{"formula": "Zr2NiPdCu2Al2", "sg": "P-4m2", "xc": "DFT (r2SCAN)", "states at the Fermi level [per eV per atom]": 0.37}
{"formula": "Sc₃TlCs₂F₁₂", "sg": "R-3m", "xc": "DFT (r2SCAN)", "electrons per atom (filled shells, Sc 3d)": 1.0, "band centre from the valence band top (filled shells, Sc 3d) [eV]": -3.70, "electrons per atom (filled shells, F 2p)": 5.6, "band centre from the valence band top (filled shells, F 2p) [eV]": -2.84}
{"formula": "C₁₅H₂₂AlNO", "sg": "P-1", "xc": "r2SCAN+rVV10", "mean Bader basin volume (N) [Å³]": 15.5, "mean Bader basin volume (H) [Å³]": 6.8, "mean Bader basin volume (Al) [Å³]": 4.6, "mean Bader basin volume (C) [Å³]": 11.2, "mean Bader basin volume (O) [Å³]": 12.6}
{"formula": "CeK₂S₃", "sg": "C2/m", "xc": "r2SCAN+rVV10 shifted to the HSE06 gap", "refractive index at 589 nm (perpendicular to the ab plane)": 2.32, "refractive index at 589 nm (along b)": 2.63, "refractive index at 589 nm (along a)": 2.65}
{"formula": "Al₇Au₃Pr", "sg": "R-3c", "xc": "DFT (r2SCAN)", "states at Fermi level with spin-orbit coupling [per eV per atom]": 0.18}
{"formula": "Fe₃Si", "sg": "I4/mmm", "xc": "DFT (r2SCAN)", "states at the Fermi level [per eV per atom]": 0.41}
{"formula": "Co₃Mg₂O₈", "sg": "P6₃mc", "xc": "r2SCAN+U", "bulk modulus [GPa]": 165}
{"formula": "Sc5PTe4", "sg": "R-3m", "xc": "DFT (r2SCAN)", "unscreened plasma energy of free electrons [eV]": 3.14, "least unscreened plasma energy over polarisations [eV]": 2.38, "lowest plasmon [eV]": 16.82, "sunlight absorbed by an opaque piece [%]": 56, "daylight through a 10 nm film [%]": 60, "width of hyperbolic range [eV]": 0.00}